Simulation summary

α-cristobalite SiO2(101) with 4.9 single silanols per nm², band of the rock of CH3 bonded to Si (mixed with the antisymmetric Si-C stretch of CH3 bonded to Si; the 2nd highest in wavenumber of 3 such; 2 modes per cell) at the reacting site before the step O-SiMe3* + GaMe3 → O-GaMe2* + SiMe4 (earlier: SiMe3(NMe2) binds at O-H and loses NMe2 as HNMe2), 1.6 nm² cell by DFT (PBEsol) (remark: such values missed their lab check in r2SCAN+rVV10) => mean harmonic wavenumber weighted by IR intensity 740 cm-1
otherwise H-covered Si(110), band of the antisymmetric C-H stretch of CH3 bonded to Si (2 modes per cell) at the reacting site after the step Ga(CH3)3(g) → Ga(CH3)2* + CH3* (at two bonded surface atoms (bare Si and bare Si)), 1.3 nm² cell by DFT (PBEsol) (remark: the product may have lower forms) => mean harmonic wavenumber weighted by IR intensity 3030 cm-1